crystal  system  method  remark  orders of magnitude in uptake-rate ratio, TiN(100) over Si3N4, at 150 °C  orders of magnitude in uptake-rate ratio, TiN(100) over Si3N4, at 250 °C  orders of magnitude in uptake-rate ratio, TiN(100) over Si3N4, at 350 °C
bare (100)-oriented TiN relative to amorphous Si3N4 with surface group densities of 4.3 nm⁻² for NH2 and 4.3 nm⁻² for NH  initial uptake of tricarbonyl(2,3-dimethylbutadiene)ruthenium after the inhibitor aniline (100 Pa; a full layer wherever it stays), precursor pressure at the surface 10 Pa  transition-state theory on rev-vdW-DF2//r²SCAN+rVV10 (no better than guessing on published processes)  this method missed its lab check on sticking probabilities; first steps on ideal surfaces, not a film's selectivity; one patch of a glass that a learned potential made; the slab has a lower form; this approach missed its lab check on selectivity; uptake on TiN(100) is rough  -36.1  -29.7  -25.3